| formula | symmetry | system | functional | remark | result |
|---|---|---|---|---|---|
| NiAu2 | No. 139 | - | r2SCAN+SOC | doubtful: the average over energy may be far from the value at the Fermi level itself, and can even change the other way | electronic DOS in a window of about ±0.2 eV centered on the Fermi energy 0.802 states/eV per atom |
| MoReSi | P-62m | - | TPSS | - | electronic DOS in a window of about ±0.2 eV centered on the Fermi energy 0.523 states/eV per atom |
| Ta3Cu2 | I4/mmm | - | r2SCAN | - | electronic DOS in a window of about ±0.2 eV centered on the Fermi energy 0.526 states/eV per atom |
| TiMoPt2Al4 | Pmmm | - | HSEsol | - | electronic DOS in a window of about ±0.2 eV centered on the Fermi energy 0.439 states/eV per atom |
| NiCu2Sn | No. 123 | - | vdW-DF-C09 | - | electronic DOS in a window of about ±0.2 eV centered on the Fermi energy 0.450 states/eV per atom; mean magnitude of the group velocity on the Fermi surface 6.965 10⁵ m/s |
| Ti3NiRh2 | No. 123 | fixed Ti3IrRh2 cell | PBEsol+SOC | - | electronic DOS in a window of about ±0.2 eV centered on the Fermi energy 1.389 states/eV per atom |
| PtAu4 | I4/m | -0.75% biaxial strain in the (100) plane | r2SCAN | - | electronic DOS in a window of about ±0.2 eV centered on the Fermi energy 0.307 states/eV per atom; energy relative to the unstrained structure 0.623 meV/atom; average in-plane stress (tensile positive) -0.811 GPa |
| CrB-type YSi | - | uniaxial [100] strain of -1.6% | r2SCAN+D3(BJ)-ATM | - | electronic DOS in a window of about ±0.2 eV centered on the Fermi energy 0.493 states/eV per atom; mean magnitude of the group velocity on the Fermi surface 4.647 10⁵ m/s; energy relative to the unstrained structure 2.716 meV/atom; σ_uniaxial (tensile > 0) -2.467 GPa |